Calculated properties

## orthorhombic LaYAgAu (Amm2)
r²SCAN results
maximum ρλ over the transport axes: 19.7 ×10⁻¹⁶ Ω m²

## monoclinic NiVTe<sub>4</sub> (C2/m)
r2SCAN+rVV10 results
n(Ni 3d) per atom summed over filled states: 8.8
barycentre of the filled part of the Ni 3d band referenced to the Fermi energy: -2.46 eV
n(V 3d) per atom summed over filled states: 3.9
barycentre of the filled part of the V 3d band referenced to the Fermi energy: -1.51 eV
n(Te 5s) per atom summed over filled states: 1.9
barycentre of the filled part of the Te 5s band referenced to the Fermi energy: -11.29 eV

## monoclinic La<sub>2</sub>HgC<sub>2</sub> (C2/c)
r²SCAN results
maximum ρλ over the transport axes: 40.2 ×10⁻¹⁶ Ω m²

## triclinic Tl<sub>2</sub>HgPaBr<sub>6</sub> (P1)
r2SCAN+rVV10 results
magnetization: 0.032 T

## monoclinic CuCo<sub>2</sub>Se<sub>4</sub> (C2/m)
r²SCAN results
calculated band gap: 0.00 eV

## Ti3Ni4Zn2 (P-3m1)
r²SCAN results
remark: metallic, and in good metals electrons carry most of the heat
ratio of bulk modulus to shear modulus: 3.29
longitudinal sound velocity: 5.59 km/s
transverse acoustic velocity: 2.60 km/s
average speed of sound: 2.93 km/s
Debye temperature: 373 K
minimum lattice thermal conductivity: 1.1 W/(m·K)

## orthorhombic Nb<sub>3</sub>Co<sub>3</sub>Ir<sub>2</sub> (Pmmm)
r²SCAN results
volume: 14.2 Å^3/atom

## tetragonal Ba<sub>3</sub>SrF<sub>8</sub> (I4/mmm)
r²SCAN results
mean Bader effective charge Q<sub>B</sub> of Ba: 1.71 e
mean Bader effective charge Q<sub>B</sub> of Sr: 1.73 e
mean Bader effective charge Q<sub>B</sub> of F: -0.86 e

## Ca2Zn3Al (Cm)
r²SCAN results
average Bader volume per Ca atom: 14.7 Å³
average Bader volume per Zn atom: 25.0 Å³
average Bader volume per Al atom: 22.4 Å³

## Ge(SO4)2 (C2/c)
r2SCAN+rVV10 results
effective hole mass along a direction 20° from the a axis: 7.3 mₑ
hole mass along the b-axis: 16 mₑ
hole mass 20° off the ab-plane normal: 28 mₑ

## orthorhombic FeCo<sub>5</sub> (Cmmm)
r²SCAN results
wavelength of the reflectance dip: 440 nm
dip reflectance: 55 %

## orthorhombic Cs<sub>2</sub>Cu<sub>2</sub>HfTe<sub>4</sub> (C222)
r2SCAN+rVV10 results
n(Cs 5p) per atom summed over filled states: 6.0
DOS-weighted average of E − E<sub>VBM</sub> over occupied Cs 5p states: -8.87 eV
n(Cu 3d) per atom summed over filled states: 9.8
DOS-weighted average of E − E<sub>VBM</sub> over occupied Cu 3d states: -1.94 eV
n(Hf 5d) per atom summed over filled states: 3.0
n(Te 5s) per atom summed over filled states: 1.8

## monoclinic RbMgNiCl<sub>6</sub> (C2)
r2SCAN+U+rVV10 results
volume: 27.1 Å^3/atom

## WRh4Zn3 (P4/mmm)
r²SCAN results
n(W 5d) per atom summed over filled states: 4.8
barycentre of the filled part of the W 5d band referenced to the Fermi energy: -4.17 eV
n(Rh 4d) per atom summed over filled states: 8.5
barycentre of the filled part of the Rh 4d band referenced to the Fermi energy: -3.17 eV
n(Zn 3d) per atom summed over filled states: 10
barycentre of the filled part of the Zn 3d band referenced to the Fermi energy: -7.52 eV

## monoclinic Sr<sub>2</sub>CuTaO<sub>6</sub> (C2/m)
r²SCAN results
n(Cu 3d) per atom summed over filled states: 9.0
DOS-weighted average of E − E<sub>VBM</sub> over occupied Cu 3d states: -2.93 eV
n(Ta 5d) per atom summed over filled states: 2.4
DOS-weighted average of E − E<sub>VBM</sub> over occupied Ta 5d states: -3.66 eV
n(O 2p) per atom summed over filled states: 5.1
DOS-weighted average of E − E<sub>VBM</sub> over occupied O 2p states: -2.27 eV

## Y3CoSi2 (Pnma)
r²SCAN results
elastic constant C<sub>11</sub>: 152 GPa
elastic constant C<sub>12</sub>: 55.1 GPa
elastic constant C<sub>13</sub>: 51.1 GPa
elastic constant C<sub>22</sub>: 138 GPa
elastic constant C<sub>23</sub>: 55.5 GPa
elastic constant C<sub>33</sub>: 100 GPa